[r²SCAN] MgCdSe2 (P-4m2), on the lattice of MgCdS2: hole effective mass (harmonic mean over directions) = 0.445 m_0
[MVS] carbon dioxide (P4_2/mnm) (remark: doubtful): hole effective mass (harmonic mean over directions) = 3.119 m_0
[GFN1-xTB (tight binding)] Mo3S4Se2 (Cm), at p = 6 GPa: hole effective mass (harmonic mean over directions) = 0.781 m_0
[r²SCAN] SiO2 (P212121): hole effective mass (harmonic mean over directions) = 1.866 m_0
[BEEF-vdW] GaAlPAs (P3m1): hole effective mass (harmonic mean over directions) = 0.186 m_0
[optB88-vdW] C14H12F12I2N2 (P-1) (remark: doubtful): hole effective mass (harmonic mean over directions) = 5.954 m_0
[GGA-PBEsol] LiSn2Cl5 (lithium tin chloride) (P1) (remark: doubtful): hole effective mass (harmonic mean over directions) = 1.034 m_0
[rSCAN] MgBe3Se4 (magnesium beryllium selenide) (P-43m), under biaxial strain of -1.5% in the (001) plane: hole effective mass (harmonic mean over directions) = 0.466 m_0, strain energy per atom = 3.165 meV per atom, ⟨σ_∥⟩ (tension positive) = -1.738 GPa
[LDA] Rb2MgHgF6 (rubidium magnesium mercury fluoride) (Fm-3m) (remark: doubtful): hole effective mass (harmonic mean over directions) = 3.869 m_0
[GFN1-xTB (tight binding)] WMo3S7Te (Pm) (remark: doubtful: it relaxed to a cell whose proportions differ from the given one's by over 8%): hole effective mass (harmonic mean over directions) = 1.650 m_0
[TASK] LiScNiSi (lithium scandium nickel silicide) (F-43m): hole effective mass (harmonic mean over directions) = 0.363 m_0
[rVV10] C10H18Br2N4S2Sn (P-1), -2.4% uniaxial strain along [010] (remark: doubtful: the cells may differ in a second way, such as a distortion that only some of them made, so their differences needn't come from the stated change): hole effective mass (harmonic mean over directions) = 4.218 m_0, strain energy per atom = -0.093 meV per atom
[MN15-L] SrTlO6Br (P312) (remark: doubtful): hole effective mass (harmonic mean over directions) = 8.082 m_0
[LDA] NaMgSb (sodium magnesium antimonide) (P4/nmm): hole effective mass (harmonic mean over directions) = 0.385 m_0
[HSE06+D3(BJ)] C18H8N4O2 (C2/m), at 4 GPa (remark: doubtful): hole effective mass (harmonic mean over directions) = 1.151 m_0
[GGA-PBEsol] corundum-type Mg4Ta2O9 (P-3c1), +2% biaxial strain in the (11-20) plane: hole effective mass (harmonic mean over directions) = 1.192 m_0, strain energy per atom = 7.095 meV per atom, ⟨σ_∥⟩ (tension positive) = 5.425 GPa
[r2SCAN+D3(BJ)] auric chloride (P2_1/c) (remark: doubtful): hole effective mass (harmonic mean over directions) = 1.905 m_0
[GGA-PBEsol] Tl2PdF3Br (Amm2): hole effective mass (harmonic mean over directions) = 0.900 m_0, Hill shear modulus = 8.30 GPa, Hill Young's modulus E_H = 22.18 GPa, Hill-averaged Poisson ratio = 0.337, speed of sound (longitudinal, polycrystalline) = 2.171 km/s
[GGA-PBEsol] CsK2Au3Sb2 (cesium potassium gold antimonide) (R-3m): hole effective mass (harmonic mean over directions) = 0.326 m_0, Hill shear modulus = 11.61 GPa, Hill Young's modulus E_H = 29.61 GPa, second-order elastic constant C11 = 34.01 GPa, second-order elastic constant C12 = 13.32 GPa
[GGA-PBEsol] Zn2CdTe3 (zinc cadmium telluride) (Cmc2_1): hole effective mass (harmonic mean over directions) = 0.204 m_0, Hill shear modulus = 19.69 GPa, Hill Young's modulus E_H = 51.83 GPa, Hill-averaged Poisson ratio = 0.316, speed of sound (longitudinal, polycrystalline) = 3.548 km/s
[GLLB-SC] BTe (Fmm2), strained +2.25% in shear between [010] and [100] (remark: doubtful): hole effective mass (harmonic mean over directions) = 0.290 m_0
[PBEsol+D3(BJ)] sulfur(IV) oxide (Aea2), at p = 3 GPa: hole effective mass (harmonic mean over directions) = 1.566 m_0
[GGA-PBEsol] CsKPdSi2 (cesium potassium palladium silicide) (P-6m2) (remark: doubtful): hole effective mass (harmonic mean over directions) = 0.689 m_0
[GGA-PBEsol] BaCaHf2O6 (P4/mmm) (remark: doubtful): hole effective mass (harmonic mean over directions) = 1.226 m_0